Calculated properties

When a substitutional Ni impurity at the Al site (Ni(Al)) in cubic Al3Zn in #221 (1/24 substitution) is calculated with PBE, the density of states within about 0.4 eV of the Fermi level is 0.394 states/eV per atom.
When an isolated sheet of SnSO4 is calculated with optB88-vdW, the ionization potential is 8.30 eV.
When the (10-10) face of CdI2-type PdTe2 (film 14.2 angstroms in thickness) is calculated with rev-vdW-DF2, the work function is 5.00 eV.
When the (001) face of monoclinic Ni2GeSi in #11 (film 11.3 angstroms in thickness) is calculated with PBEsol, the surface energy is 1.65 J/m².
When the (110) surface of FeIrAl2 in Fm-3m (8.3 Å film) is calculated with PBEsol, the density of states within about 0.2 eV of the Fermi level is 0.914 states/eV per atom, the spin polarisation near the Fermi level is -44.79 % and the largest spin moment on one atom is 2.149 μB.
When an isolated sheet of rhombohedral PbPTe3 in #148 (2-layer) is calculated with HSE06@PBE, the electron affinity is 3.87 eV.
When the (10-10) face of wurtzite GaAs (film 13.8 angstroms in thickness) is calculated with PBE, the electron affinity is 4.01 eV. In experiments on GaAs (cubic, F-43m), the electron affinity is 4.07 eV.
We ran SevenNet-l3i5 (machine-learned potential) on a neutral Sb vacancy (V(Sb)) (next to 3 Al and 1 In) in rhombohedral InAlSb2 in #160 (vs. pure elements, 28 atoms/cell) and found that its formation energy is 1.85 eV.
We ran PBEsol+D3(BJ)+SOC on the (0001) face of 4H-Ge in #194 (hydrogen-terminated film, 6.6 Å thick) and found that its ionization potential is 4.49 eV.
When an isolated sheet of monoclinic HfPtS4 in #10 (2-layer) is calculated with rev-vdW-DF2, the electron affinity is 5.20 eV.
When a neutral Cd vacancy (V(Cd)) (next to 3 S and 1 Se) in rhombohedral Cd2SSe in #160 (vs. pure elements, 28 atoms/cell) is calculated with PET-OMat-S (machine-learned potential), the formation energy is 3.71 eV.
When a substitutional As impurity at the Se site (As(Se)) in tetragonal Pb3SSe2 in #139 (1/10 substitution) is calculated with r²SCAN, the lattice constant a is 4.312 Å, the lattice constant c is 18.27 Å, the mean distance from the doped site to its 6 nearest neighbours is 2.978 Å and the change in volume per atom is -0.926 %.
When an isolated sheet of BP is calculated with PBEsol, the ionization potential is 5.17 eV.
We ran PBEsol on fcc Cu and found that its density of states within about 0.4 eV of the Fermi level is 0.330 states/eV per atom.
We ran PBEsol on the (010) face of orthorhombic CsRbCu2O4 in #38 (film 10.2 angstroms in thickness) (remark: doubtful) and found that its theoretical smallest direct gap is 0.888 eV.
When a sheet of β-GaSe in P63/mmc (3 layers) is calculated with PBEsol+D3(BJ), the ionization potential is 5.27 eV. When GaSe (phase not stated) is measured, the ionisation energy is 5.4 eV.
When the (010) surface of PbZnO2 in P21/m (5.5 Å film) is calculated with r²SCAN, the ionization potential is 5.30 eV.
We ran PBEsol on a substitutional Sb impurity at the Si site (Sb(Si)) in orthorhombic NbTi3Si2Ge2 in #47 (25% Sb doping) and found that its density of states within about 0.4 eV of the Fermi level is 0.580 states/eV per atom.
We ran PBE+D3(BJ) on monoclinic SbGaSe2Te in #8 and found that its mean distance from Ga to its 6 nearest neighbours is 2.779 Å.
We ran PBEsol on the (010) face of orthorhombic ZrTiN2 in #59 (film 4.4 angstroms in thickness) and found that its work function is 2.68 eV.
We ran HSE06@PBE on the (100) face of orthorhombic HInO2 in #31 (film 10.0 angstroms in thickness) and found that its electron affinity is 4.77 eV.
When the (010) face of monoclinic NiCuAl in #8 (film 5.5 angstroms in thickness) is calculated with EAM (force field), the surface energy is 1.56 J/m².
When HfTiV2O8 in Immm is calculated with PBEsol, the lattice constant a is 5.934 Å, the lattice constant b is 6.492 Å and the lattice constant c is 6.565 Å.
When a neutral N interstitial in Li3Cu2O4 in C2/m (27-atom cell, from the pure elements) is calculated with PBEsol, the formation energy is 2.47 eV.